amorphous MoO3 with 4.1 OH per nm² (a model of molybdenum's native oxide) versus amorphous SiO2 with 4.1 OH per nm², initial uptake of bis(cyclopentadienyl)ruthenium with no inhibitor, precursor at 10 Pa; transition-state theory on r²SCAN+rVV10 (no better than guessing on published processes) (remark: this method missed its lab check on sticking probabilities; first steps on ideal surfaces, not a film's selectivity; one patch of a glass that a learned potential made; the slab has a lower form; this approach missed its lab check on selectivity; uptake on oxidised Mo is rough); log10 of the uptake rate on oxidised Mo over that on SiO2 at 250 °C 6.1; log10 of the uptake rate on oxidised Mo over that on SiO2 at 350 °C 4.5